DFT results

Compound, System, Method, Density of electronic states g(E) within roughly 0.4 eV on either side of the Fermi level [states/eV per atom], Spin polarisation in the vicinity of the Fermi level [%], net spin magnetization integrated over the cell [μ_B], Largest on-site spin moment [μ_B]
tetrataenite (NiFe), "copper atom occupying a nickel lattice site (Cu_{Ni}), 25% Cu", LAK, 0.494, -51.39, 13.5, 2.932